First-principles data

Formula	System	Theory	Remark	Shortest adsorbate–surface Mo–O distance (Mo of the adsorbate, O of the surface) [Å]	Precursor Mo height above the top non-hydrogen atom of the undisturbed layer [Å]	net Bader charge on the adsorbed molecule [e]
OH-terminated a-MoO₃ (4.1 OH/nm²) as a model for molybdenum native oxide	MoO2Cl2 adsorbed on a full inhibitor layer of butanethiol (bound by BuSH + OH* → C4H9S* + H2O; 4.1 per nm²), less one molecule per cell,, 1.46 nm² surface unit cell	r2SCAN+rVV10	one patch of a glass that a learned potential made	2.29	-3.3	-0.04